Computed values

LAK + Boltzmann transport with a constant mean free path gives CNb$_2$S MAX phase (r2SCAN-relaxed structure) (remark: the same calculation in r2SCAN missed its lab check; a component's sign depends on the scattering that is assumed; so anisotropic that a polycrystal's value can lie far from the mean) an ordinary Hall coefficient R$_0$ at 295 K in a weak field parallel to a (negative for electron-like carriers) of 0.700 ×10⁻¹⁰ m³/C, a 295 K low-field ordinary Hall coefficient (B along c, electrons negative, holes positive) of -0.084 ×10⁻¹⁰ m³/C and a direction-averaged initial slope dρ_H/dB of the ordinary Hall resistivity at 295 K (negative if electron-like) of 0.438 ×10⁻¹⁰ m³/C.